First-principles data

Crystal  Space group  Functional  Enthalpy of formation [eV/atom]
tetragonal LiBa4CuO4(CO3)2  I-42m  r2SCAN  -2.32
Ni2FeTaO6  R3  r2SCAN+U  -2.03
HoAlO3  Pnma  HSE06  -3.49
monoclinic ordered Mg0.5Zn0.5HfN2  Pm  r2SCAN  -1.38
trigonal LiBiTe2  P-3m1  rev-vdW-DF2  -0.52
trigonal Pb2CdF6  P-3m1  PBE0  -2.37
hexagonal DyAuGe  P6_3mc  r2SCAN  -0.93
Y3Pt3BiSb2  I-4m2  PBE  -1.16